Calculated properties

Ga3 Mn1 Ni4 (No. 166) by DFT-r2SCAN -> interband ε$_2$ at 3 eV 10, interband ε$_2$ at 5 eV 8.3
Ag1 Bi1 Br2 S1 (No. 63) by DFT-HSE06 -> calculated minimum direct band gap 1.35 eV, calculated energy gap including spin-orbit interaction 1.00 eV, calculated minimum direct band gap with spin-orbit coupling 1.00 eV
C$_{12}$H$_{16}$Cl$_2$N$_4$Ni (No. 14) by r2SCAN+rVV10 -> average Bader volume of N 12.7 Å³, average Bader volume of H 5.2 Å³, average Bader volume of Ni 9.5 Å³, average Bader volume of C 10.8 Å³, average Bader volume of Cl 31.8 Å³
Cl4 Pb1 Ra1 (No. 123) by r2SCAN+rVV10 -> calculated minimum direct band gap with spin-orbit coupling 3.42 eV
Pd2 Sc1 Y1 (No. 123) by DFT-r2SCAN -> absorption cross section per unit volume of a small sphere in water from 400 to 700 nm 32 μm²/μm³, absorption cross section per unit volume of a small sphere in water from 700 to 1350 nm 7.3 μm²/μm³
I4 Li1 V1 (No. 2) by r2SCAN+U+rVV10 shifted to the HSE06 gap -> n(0) 2.38, optical permittivity ε$_{opt}$ 5.65, index of refraction at 589 nm 2.11, double refraction at long wavelengths 0.280, birefringence value (Δn) at λ = 589 nm 0.264, photon energy at which the direct absorption coefficient reaches 1 μm⁻¹ 1.67 eV
WIr2Pt4 (C2/m) by DFT-r2SCAN -> closest Ir–Ir contact distance 2.67 Å, distance between the nearest iridium and platinum atoms 2.68 Å, closest Pt–Pt contact distance 2.72 Å, distance between the nearest tungsten and iridium atoms 2.72 Å
C9H14O4S (P-1) by r2SCAN+rVV10 -> zz component of the S electric-field-gradient tensor in its principal axis system 7.38 ×10²¹ V/m², EFG asymmetry (S) 0.15, magnitude of the S quadrupole coupling constant 12.4 MHz, highest S NQR frequency 6.22 MHz
Ga5 Ge1 Sr2 (No. 63) by DFT-r2SCAN -> ΔH$_f$ -0.49 eV per atom
Ca1 Ni2 O4 (No. 62) by r2SCAN+U -> ħω_p 1.53 eV, root-mean-square Fermi velocity 1.80 ×10⁵ m/s, ρλ 40.7 ×10⁻¹⁶ Ω m², ω$_p$,min 0.94 eV, ω$_p$,max 2.29 eV, best-axis ρλ 18.0 ×10⁻¹⁶ Ω m²
C6 Li4 O18 V3 (No. 2) by r2SCAN+U -> V 3d contribution to N(E$_F$) in states per eV per V atom 1.72, C 2p contribution to N(E$_F$) in states per eV per C atom 0.031, O 2p contribution to N(E$_F$) in states per eV per O atom 0.032
Rh1 Ru1 V2 (No. 12) by DFT-r2SCAN -> largest sphere-integrated spin magnetisation 0.77 μ_B
Cs2 F12 Rh3 Tl1 (No. 166) by r2SCAN shifted to the HSE06 gap -> ordinary refractive index at 589 nm 1.84, n$_c$(589 nm) 1.75
Ni2 Sn2 Sr1 (No. 129) by DFT-r2SCAN -> absorption cross section per unit volume of a small sphere in water from 400 to 700 nm 29 μm²/μm³, absorption cross section per unit volume of a small sphere in water from 700 to 1350 nm 6.1 μm²/μm³
Ba1 Nb10 O19 Si1 (No. 173) by DFT-r2SCAN -> average Bader charge of Ba 1.64 e, average Bader charge of Nb 2.01 e, average Bader charge of Si 3.33 e, average Bader charge of O -1.32 e
Cu3 O12 Ti4 Y1 (No. 204) by DFT-HSE06 -> calculated band gap 0.00 eV
Al1 Am3 Ni1 S7 (No. 173) by DFT-r2SCAN -> magnitude of the Al quadrupole coupling constant 0.840 MHz, highest Al NQR frequency 0.252 MHz
Br6 Li2 Na1 Sb1 (No. 146) by r2SCAN+rVV10 -> average electron effective mass 1.50 m₀
Fe4CoRh3 (P4/mmm) by DFT-r2SCAN -> mean atomic volume 12.9 Å^3/atom
Cu3 F6 Na1 (No. 65) by r2SCAN+U -> ΔH$_f$ -1.94 eV per atom
As1 Mn1 Pd5 (No. 123) by DFT-r2SCAN -> rigidity modulus 61.7 GPa, Young's modulus E 164 GPa, lateral contraction ratio ν 0.33, density ρ 10.1 g/cm3, bulk modulus B 160 GPa, elastic anisotropy (universal index) 0.26
As2 Co3 O8 (No. 14) by r2SCAN+U -> rigidity modulus 57.2 GPa, Young's modulus E 149 GPa, lateral contraction ratio ν 0.30, density ρ 5.16 g/cm3, bulk modulus B 123 GPa, elastic anisotropy (universal index) 0.06 [measured: density 5.2 g/cm³ (single crystal, X-ray density, X-ray diffraction)]
As4 Fe1 Mn3 (No. 10) by DFT-HSE06 -> calculated band gap 0.00 eV
Ti4Mo3Zn (Pmmm) by DFT-r2SCAN -> CIE L* 81, CIELAB a* (+ red, − green) -2, yellowness (b*) 3, C*$_{ab}$ 4
K2 Nd1 Pr1 Se4 (No. 10) by r2SCAN+rVV10 (remark: 4f levels left out) -> E_above_hull 0.0 meV atom⁻¹, density ρ 4.59 g/cm3
BaAl3Ge (I4mm) by DFT-r2SCAN -> density of states at the Fermi level 0.42 per eV per atom
Cu1 La1 S2 Sr1 Te1 (No. 63) by r2SCAN+rVV10 -> zz component of the Sr electric-field-gradient tensor in its principal axis system -3.94 ×10²¹ V/m², EFG asymmetry (Sr) 0.20, magnitude of the Sr quadrupole coupling constant 29.0 MHz, highest Sr NQR frequency 4.82 MHz, zz component of the La electric-field-gradient tensor in its principal axis system 7.43 ×10²¹ V/m², EFG asymmetry (La) 0.50
B2 Ba1 Ge1 O6 (No. 148) by DFT-r2SCAN -> calculated minimum direct band gap 5.20 eV
Ag1 Te1 Tl1 (No. 62) by r2SCAN+rVV10 -> centre of gravity of the occupied Te 5s states with respect to the top of the valence band -11.10 eV, occupation n_5p per Te atom 4.5, centre of gravity of the occupied Te 5p states with respect to the top of the valence band -2.43 eV
In1 Zn3 Zr5 (No. 193) by DFT-r2SCAN -> average Bader volume of Zr 18.1 Å³, average Bader volume of Zn 21.5 Å³, average Bader volume of In 24.3 Å³
C$_6$H$_{38}$B$_2$MgN$_{18}$ (No. 148) by r2SCAN+rVV10 -> magnitude of the B quadrupole coupling constant 0.284 MHz, highest B NQR frequency 0.142 MHz, zz component of the C electric-field-gradient tensor in its principal axis system 3.01 ×10²¹ V/m², EFG asymmetry (C) 0.58
Co1 O6 Sr2 Ti1 (No. 123) by r2SCAN+U -> Sr 4d contribution to N(E$_F$) in states per eV per Sr atom 0.001, Co 3d contribution to N(E$_F$) in states per eV per Co atom 0.14, Ti 3d contribution to N(E$_F$) in states per eV per Ti atom 0.021, O 2p contribution to N(E$_F$) in states per eV per O atom 0.088